With r2SCAN, we obtain for In6PdRhBa2 [Immm, #71] an electron occupation of the 5s subshell per indium atom of 1.3, an In 5s-band center vs. E_F (occupied states) of -5.85 eV, an electron occupation of the 5p subshell per indium atom of 2.1 and an In 5p-band center vs. E_F (occupied states) of -2.74 eV.
With r²SCAN+rVV10, we obtain for C13H11BrN2O [P-1, #2] an electron occupation of the 2p subshell per carbon atom of 2.8, a normalized first moment of the occupied C 2p projected density of states about the VBM of -5.28 eV, an electron occupation of the 1s subshell per hydrogen atom of 0.7, a normalized first moment of the occupied H 1s projected density of states about the VBM of -6.21 eV, an electron occupation of the 2p subshell per oxygen atom of 4.6 and a normalized first moment of the occupied O 2p projected density of states about the VBM of -4.92 eV.
With r2SCAN, we obtain for Sc7GeS5 [Cmcm, #63] an electron occupation of the 3d subshell per scandium atom of 2.0, a Sc 3d-band center vs. E_F (occupied states) of -2.90 eV, an electron occupation of the 4s subshell per germanium atom of 1.4, a Ge 4s-band center vs. E_F (occupied states) of -8.74 eV, an electron occupation of the 4p subshell per germanium atom of 3.5 and a Ge 4p-band center vs. E_F (occupied states) of -2.43 eV.
Calculations on ZnBa2SbS5 [Cmc2_1, #36] with r²SCAN+rVV10 yield an electron occupation of the 5p subshell per barium atom of 6.0, a Ba 5p-band center vs. E_F (occupied states) of -12.31 eV, an electron occupation of the 3d subshell per zinc atom of 10, a Zn 3d-band center vs. E_F (occupied states) of -6.42 eV, an electron occupation of the 5s subshell per antimony atom of 1.7 and a Sb 5s-band center vs. E_F (occupied states) of -9.24 eV.
Calculations on GaZn2Y5 [I4/mcm, #140] with r2SCAN yield an electron occupation of the 4d subshell per yttrium atom of 2.1, an Y 4d-band center vs. E_F (occupied states) of -1.30 eV, an electron occupation of the 3d subshell per zinc atom of 9.9, a Zn 3d-band center vs. E_F (occupied states) of -7.18 eV, an electron occupation of the 4s subshell per gallium atom of 1.2 and a Ga 4s-band center vs. E_F (occupied states) of -6.11 eV.
Calculations on IrGa2BiO8 [Cmmm, #65] with r2SCAN yield an electron occupation of the 4p subshell per gallium atom of 0.7, a normalized first moment of the occupied Ga 4p projected density of states about the VBM of -4.55 eV, an electron occupation of the 5d subshell per iridium atom of 6.3, a normalized first moment of the occupied Ir 5d projected density of states about the VBM of -4.20 eV, an electron occupation of the 2p subshell per oxygen atom of 4.9 and a normalized first moment of the occupied O 2p projected density of states about the VBM of -3.45 eV.
With r²SCAN+U, we obtain for Cr3FeZn2O8 [R-3m, #166] an electron occupation of the 2p subshell per oxygen atom of 5.2 and a normalized first moment of the occupied O 2p projected density of states about the VBM of -3.68 eV.
With r²SCAN+U, we obtain for Ga2AlCrO6 [R3] an electron occupation of the 3d subshell per chromium atom of 4.1, a normalized first moment of the occupied Cr 3d projected density of states about the VBM of -1.90 eV, an electron occupation of the 2p subshell per oxygen atom of 5.0 and a normalized first moment of the occupied O 2p projected density of states about the VBM of -3.30 eV.